| Crystal | Space group | Theory | Density of states N(E) averaged over approximately EF ± 0.2 eV [states/eV per atom] | Average Fermi velocity [10⁵ m/s] |
|---|---|---|---|---|
| Zr-Zn compound Zr2Zn | I4/mmm, No. 139 | DFT-r2SCAN | 0.937 | 3.335 |